Simulation summary

Ba$_2$RhF$_8$ (C2/m); r2SCAN; m*$_{DOS}$ (electrons): 19 m_0; conduction band effective density of states N$_c$ at room temperature: 2.1e+21 cm^-3; energy of the next same-spin conduction band above the lowest conduction band: 1.89 eV; density of states effective mass of holes: 26 m_0; effective DOS N$_v$ (T = 300 K): 3.3e+21 cm^-3; VB1–VB2 splitting in the spin channel of the VBM: 0.29 eV
TlGdMo2O8 (P-3m1); r2SCAN; volume magnetization μ$_{0M}$: 0.34 T
cubic Rb$_2$GeF$_6$; r2SCAN; calculated E$_{gap}$: 7.34 eV
UOTe (P4/nmm); r2SCAN; absorptance averaged over the solar spectrum in the opaque limit: 64 %; daylight transmittance of a 10 nm film: 40 %; width of the hyperbolic frequency range: 0.00 eV; absorptive part ε$_2$ of the interband dielectric function averaged from 800 to 2500 nm: 8.6
BaPb$_2$Cl$_6$ (P$\bar{3}$1m); r2SCAN shifted to the HSE06 gap+SOC; refractive index for 589 nm light polarised normal to the c axis: 1.96; c-axis refractive index at 589 nm: 1.91
Ca$_8$Mg$_2$Ni (C2/m); r2SCAN (remark: metallic, and in good metals electrons carry most of the heat); K/G: 2.42; longitudinal sound velocity v$_L$: 4.30 km/s; transverse wave speed c$_T$: 2.22 km/s; Debye-averaged speed of sound: 2.48 km/s; Debye temp.: 228 K; κ$_L$,min: 0.46 W/m-K
Eu$_2$Au$_3$Al$_4$Si$_2$ (Cmmm); r2SCAN; Eu 5d orbital occupancy per atom: 1.8; occupied Eu 5d band center relative to the Fermi level: -3.02 eV; Eu 4f orbital occupancy per atom: 6.8; occupied Eu 4f band center relative to the Fermi level: -0.37 eV; Au 5d orbital occupancy per atom: 9.5; occupied Au 5d band center relative to the Fermi level: -5.90 eV
AlVO$_3$ (P2$_1$/m); r2SCAN+U; average atomic basin volume of aluminum from Bader analysis: 3.3 Å³; average atomic basin volume of vanadium from Bader analysis: 9.0 Å³; average atomic basin volume of oxygen from Bader analysis: 13.9 Å³
YSc5Ga3 (P63/mcm); r2SCAN; Y 4d orbital occupancy per atom: 2.2; occupied Y 4d band center relative to the Fermi level: -1.69 eV; Sc 3d orbital occupancy per atom: 1.8; occupied Sc 3d band center relative to the Fermi level: -1.33 eV; Ga 4s orbital occupancy per atom: 1.2; occupied Ga 4s band center relative to the Fermi level: -6.41 eV
BaCa$_2$Ag$_3$ (P4/mmm); r2SCAN; N(E$_F$): 0.68 per eV per atom
Eu$_{11}$Cd$_6$Sb$_{12}$ (C2/m); r2SCAN+rVV10; average volume per atom: 30.2 Å3/atom
Sc$_2$ZrTiO (P4/mmm); r2SCAN; Sc-site V$_{zz}$: 2.26 ×10²¹ V/m²; quadrupole asymmetry parameter for scandium: 0.70; magnitude of the Sc quadrupole coupling constant: 12.0 MHz; highest nuclear quadrupole resonance frequency of scandium: 2.44 MHz; Zr-site V$_{zz}$: -2.16 ×10²¹ V/m²; quadrupole asymmetry parameter for zirconium: 0.00
Ca8In2Bi (Immm); r2SCAN; Bi 6p orbital occupancy per atom: 4.8; occupied Bi 6p band center relative to the Fermi level: -3.06 eV
ScCu$_4$Zn$_2$ (I4/mmm); r2SCAN; average volume per atom: 13.6 Å3/atom
Li2CaIrCl8 (P-1); r2SCAN+rVV10; mean combined spin moment of each Ir atom and the polarization it induces: 1 Bohr magnetons
La2Pt6ZnB (R-3m, #166); r2SCAN; orbital-resolved DOS at E$_F$ for La 5d (eV⁻¹ per La atom): 0.34; orbital-resolved DOS at E$_F$ for La 4f (eV⁻¹ per La atom): 0.035; orbital-resolved DOS at E$_F$ for Pt 5d (eV⁻¹ per Pt atom): 0.13; orbital-resolved DOS at E$_F$ for Zn 3d (eV⁻¹ per Zn atom): 0.007; orbital-resolved DOS at E$_F$ for B 2p (eV⁻¹ per B atom): 0.23
(HBr)(HI) (Cm); HSE06; calculated E$_{gap}$: 4.70 eV
La$_4$PdGe (Pmmn); r2SCAN; Drude plasma energy ħΩ_p: 2.72 eV; rms Fermi velocity ⟨v_F²⟩^(1/2): 2.89 ×10⁵ m/s; ρ$_0$ × λ: 20.8 ×10⁻¹⁶ Ω m²; lowest plasma frequency ω$_p$: 2.31 eV; max. plasma freq.: 3.02 eV; resistivity scaling figure of merit ρλ for the best axis: 17.2 ×10⁻¹⁶ Ω m²
La$_2$NiPdAs$_2$ (P$\bar{6}$m2); r2SCAN; bulk modulus K: 100 GPa
NaAlP2O7 (P21/c); r2SCAN; elastic shear modulus: 64.1 GPa; Young modulus: 158 GPa; Poisson's ratio (μ): 0.23; theoretical density: 3.10 g cm⁻³; bulk modulus of elasticity: 96.0 GPa; universal elastic anisotropy (A$_U$): 0.36 [experiment: NaAlP2O7 (phase not stated): density 3.103 g/cm³ (monoclinic, X-ray density)]
CaNi$_3$PdB (P6/mmm); r2SCAN; interband contribution to ε$_2$ at 3 eV: 11; interband contribution to ε$_2$ at 5 eV: 5.8
C$_8$H$_{16}$Au$_2$N$_8$Ni (C2/m); r2SCAN+rVV10; ΔE$_{hull}$: 154 meV/atom; cohesive energy per atom: 4.37 eV/atom; theoretical density: 3.16 g cm⁻³; heat of formation with spin-orbit effects included: -0.080 eV/atom
La$_3$Mg (I4/mmm); r2SCAN; interband contribution to ε$_2$ at 0.5 eV: 102; interband contribution to ε$_2$ at 0.75 eV: 65; interband contribution to ε$_2$ at 1 eV: 47; interband contribution to ε$_2$ at 1.25 eV: 42; interband contribution to ε$_2$ at 1.5 eV: 35; interband contribution to ε$_2$ at 2 eV: 20
ordered Na$_2$ZnSn$_{0.5}$Ge$_{0.5}$ (Amm2); r2SCAN; absorption cross section per unit volume of a small sphere in water from 400 to 700 nm: 12 μm²/μm³; absorption cross section per unit volume of a small sphere in water from 700 to 1350 nm: 1.7 μm²/μm³